Formula & Space group & Case & Theory & Remark & Result & experimental value \\
\hline
β-Al0.25Ga1.75O3/β-Al0.5In0.25Ga1.25O3 heterostructure, coherently strained to (001)-oriented β-Ga2O3 & - & - & a dielectric-dependent hybrid+SOC & this method failed a lab check: barrier for holes & valence-band edge of the first layer above that of the second layer -0.0757 eV & - \\
Hg2Ca3(1 1 0) & P4/mbm & - & DFT (r2SCAN) & - & surface energy 0.66 J m⁻² & - \\
In0.1875Al0.6875Ga0.125N/In0.0625Al0.625Ga0.3125N on GaN(10−10) & - & - & HSE06+SOC & this method failed a lab check: barrier for holes & valence-band edge of the first layer above that of the second layer -0.00396 eV & - \\
C2/c Ta2O5(111) on I222 Ag2BaSnS4(001) & - & - & r2SCAN+rVV10 & - & interfacial work of separation 0.765 J m⁻²; closest atomic contact across the interface 2.67 Å; interface dipole 0.203 eV & - \\
film of Ta5Si3(101) on LiNbO2(0001) & - & - & r2SCAN+rVV10 with HSE06 band edges & this method failed a lab check: a barrier's change between two metals on one substrate & φBn 1.80 eV; φBp 0.554 eV & - \\
ZnTe(110) with a ZrB2 overlayer & - & - & r2SCAN with HSE06 band edges & this method failed a lab check: a barrier's change between two contacts on one III–V crystal; this method failed a lab check: a barrier's change between two nitrides or other such compounds on Si or Ge & φBn 1.21 eV; φBp 0.752 eV & - \\
Li3TaO4(001) grown on MgS(100) & - & - & r2SCAN+rVV10 & - & interfacial work of separation 0.682 J m⁻²; closest atomic contact across the interface 2.02 Å; interface dipole -0.553 eV & - \\
cubic ZrO2(111)/cubic C(110) heterojunction, coincidence cell 2 & - & - & r2SCAN+rVV10 with HSE06 band edges & - & valence-band edge of the film above that of the substrate -1.51 eV; conduction-band edge of the film above that of the substrate -1.82 eV & - \\
Fm-3m Co2MnSi(110) on I4/mmm In(001), fit 2 & - & - & r2SCAN+rVV10 & - & interfacial work of separation 1.95 J m⁻²; closest atomic contact across the interface 2.56 Å; work function difference (film minus the substrate) 0.748 eV & - \\
hexagonal La(0001) grown on YCu5(0001) & - & - & r2SCAN+rVV10 & - & interfacial work of separation 2.69 J m⁻²; closest atomic contact across the interface 2.75 Å; work function difference (film minus the substrate) -1.22 eV & - \\
film of PtGe(001) on AlGaAs2(001) [zincblende (100)] & - & - & r2SCAN+rVV10 with HSE06 band edges & this method failed a lab check: a barrier's change between two metals on one substrate & φBn 1.03 eV; φBp 0.719 eV & - \\
Fd-3m Si(100) on C2/c SrAl4O7(110) & - & - & r2SCAN+rVV10 with HSE06 band edges & - & valence-band edge of the film above that of the substrate 3.90 eV; conduction-band edge of the film above that of the substrate -0.573 eV & - \\
I-42d MgGeP2(001) on Pnnm OsSb2(010) & - & - & r2SCAN+rVV10 with HSE06 band edges & - & valence-band edge of the film above that of the substrate -0.0886 eV; conduction-band edge of the film above that of the substrate 1.11 eV & - \\
V5Se4 & I4/m & spin polarisation off & DFT (r2SCAN) & - & volume per atom 17.0 Å³ per atom & - \\
Au(001) on HfO2(100) (polar orthorhombic hafnia structure) & - & - & r2SCAN+rVV10 with HSE06 band edges & - & φBn 2.49 eV & Au on HfO2: Schottky barrier for electrons = 3.7 eV (ALD film on (100) Si, internal photoemission) \\
Cr3Mo electrode on a-Al2O3 & - & - & DFT (r2SCAN) & a learned potential made the glass; this method failed a lab check: effective work function on HfO₂ & EWF 4.06 eV & - \\
P-421c Pd4S(001) on P-3m1 Ge2Sb2Te5(0001) & - & - & r2SCAN+rVV10 & this method failed a lab check: work of separation & interfacial work of separation 1.81 J m⁻² & - \\
film of NbP(001) on KCuO2(010) & - & - & r2SCAN+rVV10 with HSE06 band edges & this method failed a lab check: a barrier's change between two metals on one substrate & φBn 0.386 eV; φBp 2.56 eV & - \\
BeTe(110) grown on RuAs2(010) & - & - & r2SCAN+rVV10 & - & interfacial work of separation 1.33 J m⁻²; closest atomic contact across the interface 2.24 Å; interface dipole -0.00336 eV & - \\
NdRhO3(100) grown on ZnGeAs2(110) & - & - & r2SCAN+rVV10 & - & interfacial work of separation 1.82 J m⁻²; closest atomic contact across the interface 1.83 Å; interface dipole -0.276 eV & - \\
a-Hf0.7Sc0.3O1.35N0.34 gate dielectric on GaN & - & - & r2SCAN with hybrid band edges & a learned potential made the glass & hole barrier height 0.195 eV & - \\
ZrMo2(111) grown on NdPt2(111) & - & - & r2SCAN+rVV10 & - & interfacial work of separation 4.77 J m⁻²; closest atomic contact across the interface 2.72 Å; work function difference (film minus the substrate) -1.01 eV & - \\
Sn2Zn2As3N & C2 & - & DFT (r2SCAN) & - & ΔEf -0.13 eV per atom & - \\
Ni6GeSi & P4/mmm & - & DFT (r2SCAN) & - & bulk elastic modulus 227 GPa & - \\